Sn3SiO8 in P2/m, #10, external pressure of 10 GPa by GLLB-SC => CBM effective mass 0.31 mₑ
AlGa4InN6 in Cm, #8 by r2SCAN meta-GGA => calculated band gap 2.1 eV
NiCoRuSi6 in P3m1, #156, (0001)-plane biaxial strain: +0.75% by PET-OMat-S (machine-learned potential) => volume per atom 14 Å3/atom
TaO2F in P42/mmc by DFT-LDA => calculated lowest direct bandgap 2.421 eV; vs measured: TaO2F (Pm-3m): optical gap 4.1 eV (powder, diffuse reflectance)
NiMn3Li4O8 in R-3m, #166 by WC (remark: not the ground state; doubtful) => average DOS within approximately ±0.4 eV of the Fermi level 0.521 states/eV per atom, spin polarization around the Fermi energy -39.83 %
ZrN in P63/mmc, started as P63/mmc by optB86b-vdW => average DOS within approximately ±0.2 eV of the Fermi level 0.273 states/eV per atom, E − E_rocksalt 47.51 meV/atom
Al6WNb in P4/mmm, #123, external pressure of 16 GPa by rev-vdW-DF2 => volume per atom 14 Å3/atom
PbO in P4/nmm, #129 by HSE06@PBE => calculated band gap 2.5 eV; vs measured: band gap 1.92 eV (α-PbO litharge, tetragonal)